{"formula": "substitutional K on the Ru site in amorphous Ru50Zr50", "case": "site average", "xc": "RPBE on r2SCAN geometries", "remark": "not checked against measurements; a learned potential made the glass; some hops differ from the host atom's; sites were chosen for an easy hop of the host's atom", "E_bind to an adjacent Ru vacancy (> 0 for attraction) [eV]": 1.08}
{"formula": "K on Ru's site in amorphous Ru80P20", "case": "mean over sites", "xc": "RPBE on r2SCAN geometries", "remark": "not checked against measurements; a learned potential made the glass; only 1 site gave a value; sites were chosen for an easy hop of the host's atom", "E_bind to an adjacent Ru vacancy (> 0 for attraction) [eV]": 1.10}
{"formula": "substitutional Au on the Ru site in amorphous Ru46W28N26", "case": "site average", "xc": "DFT (r2SCAN)", "remark": "not checked against measurements; a learned potential made the glass; only 1 site gave a value; sites were chosen for an easy hop of the host's atom", "E_bind to an adjacent Ru vacancy (> 0 for attraction) [eV]": 0.65, "activation barrier for a jump into an adjacent vacant Ru site [eV]": 0.43}
{"formula": "substitutional V on the Ru site in amorphous Ru80P20", "case": "site average", "xc": "DFT (r2SCAN)", "remark": "not checked against measurements; a learned potential made the glass; sites were chosen for an easy hop of the host's atom", "E_bind to an adjacent Ru vacancy (> 0 for attraction) [eV]": 0.00, "activation barrier for a jump into an adjacent vacant Ru site [eV]": 0.74}
{"formula": "substitutional Y on the Ru site in amorphous Ru80P20", "case": "site average", "xc": "DFT (r2SCAN)", "remark": "not checked against measurements; a learned potential made the glass; only 1 site gave a value; sites were chosen for an easy hop of the host's atom", "E_bind to an adjacent Ru vacancy (> 0 for attraction) [eV]": 0.50, "activation barrier for a jump into an adjacent vacant Ru site [eV]": 0.66}
{"formula": "substitutional Zr on the Ru site in amorphous Ru80P20", "case": "site average", "xc": "DFT (r2SCAN)", "remark": "not checked against measurements; a learned potential made the glass; only 2 sites gave a value; sites were chosen for an easy hop of the host's atom", "E_bind to an adjacent Ru vacancy (> 0 for attraction) [eV]": 0.30}
{"formula": "substitutional Nb on the Ru site in amorphous Ru50Ta50", "case": "site average", "xc": "RPBE on r2SCAN geometries", "remark": "not checked against measurements; a learned potential made the glass; only 1 site gave a value; sites were chosen for an easy hop of the host's atom", "E_bind to an adjacent Ru vacancy (> 0 for attraction) [eV]": -0.04}
{"formula": "substitutional Au on the Ru site in amorphous Ru70Ta30", "case": "site average", "xc": "DFT (r2SCAN)", "remark": "not checked against measurements; a learned potential made the glass; only 2 sites gave a value; sites were chosen for an easy hop of the host's atom", "E_bind to an adjacent Ru vacancy (> 0 for attraction) [eV]": 0.28, "activation barrier for a jump into an adjacent vacant Ru site [eV]": 0.20}